Computed values

Within SevenNet-l3i5 (machine-learned potential), TaMoC$_{2}$ (P$\bar{3}$m1, trigonal) is found to have a volume per atom of 11.4 Å^3/atom.

GeSiCSn (P3m1, trigonal) was studied in DFT (LDA), where its volume per atom equals 18.1 Å^3/atom.